DFT results

Q: What does PBEsol on HSE06 geometries give for the La_{Hf}-Zr_{Hf} complex in monoclinic HfO2 (#14) (charge +1, spin 1, about C1 symmetry, nucleus: Hf with 7 O at 2.02 to 2.45 Å, 5.06 Å from the atom with the most spin) (remark: the isotropic part lacks core polarization)?
A: The Hf-177 isotropic HFCC is -7.46 MHz and the axial part (A∥ − A_iso)/2 of the ¹⁷⁷Hf hyperfine tensor is -0.36 MHz.

Task: estimate the PBEsol on HSE06 geometries result for La on Hf's site next to Sc on Hf's site in HfZrO4 (Pc) (polar orthorhombic phase, Hf and Zr in alternate (001) planes, charge -1, spin 1/2, about C1 symmetry, nucleus: Hf with 7 O at 2.05 to 2.20 Å, 3.12 Å from the atom with the most spin) (remark: this charge is never the stable one; the isotropic part lacks core polarization).
Answer: Hf-177 isotropic HFCC -7.96 MHz and axial part (A∥ − A_iso)/2 of the ¹⁷⁷Hf hyperfine tensor -0.24 MHz